Calculated properties

* HfSTe (space group #164): r2SCAN+rVV10 cell volume per atom 26.2 Å3/atom
* tin silicide (SnSi₅) (space group #156): LDA enthalpy of formation 0.10 eV per atom
* lanthanum gold indium silicide (LaAuIn₂Si) (space group #44): r²SCAN enthalpy of formation -0.47 eV per atom
* wolframite-type O₄ScTa (space group #13), biaxially strained by +1.5% in the (010) plane: r²SCAN ΔE vs. the undeformed cell 5.476 meV atom⁻¹, average in-plane stress (tensile positive) 4.988 GPa
* Sr2PbS3 (space group P-3m1): GGA-PBEsol electron band mass 0.31 m₀
* ScCoIr2B2 (space group Cccm), +1% biaxial strain in the (010) plane: r²SCAN longest Sc bond length in the first coordination shell 3.062 Å, ε⊥ (normal to the (010) plane) -0.780 %
* ordered Si₀.₅Ge₀.₁₂₅Sn₀.₃₇₅ (space group #8), -3% uniaxial deformation along [100]: r²SCAN ΔE vs. the undeformed cell 8.666 meV atom⁻¹, axial stress under uniaxial loading (tensile positive) -3.665 GPa
* KBrF2 (space group P63/mmc), on the lattice of RbBrF2: HSE06 minimum optical phonon frequency ω_min at the Γ point (imaginary modes negative) 20.64 cm^-1
* calcium nickel silicide (CaNiSi₂) (space group #12): GGA-PBEsol cell volume per atom 17.0 Å3/atom
* ordered FrCs₀.₅K₁.₅Br₃ (space group #12): r²SCAN minimum optical phonon frequency ω_min at the Γ point (imaginary modes negative) 33.50 cm^-1, mean high-frequency relative permittivity 2.507, orientationally averaged refractive index in the long-wavelength limit 1.583
* Mn₂CoPt intermetallic (space group #123): GGA-PBEsol computed E_gap 0.00 eV
* Rh7Sn (space group Fm-3m): PET-MAD-S 1.6 (machine-learned potential) (remark: without LO-TO splitting) highest phonon wavenumber at q = 0 (without LO–TO splitting) 246 cm^-1